Calculated properties

compound & system & theory & remark & band velocity relative to the undoped band's (corrected for the array's band folding, at the Fermi surface) & spectral weight kept by the unfolded band (at the Fermi surface) [%] & share of the band on S (at the Fermi surface) [%] & share of the band on the replaced atom before doping (at the Fermi surface) [%] \\
\hline
InAlP$_2$ (P-4m2) with 1.56% S substitution for P (3.4×10²⁰ cm⁻³) & ordered alloy, periodic array of neutral dopants, at the undoped r2SCAN lattice, no spin-orbit coupling & r2SCAN meta-GGA & not checked against measurements & 0.98 & 89 & 3.1 & 0.6 \\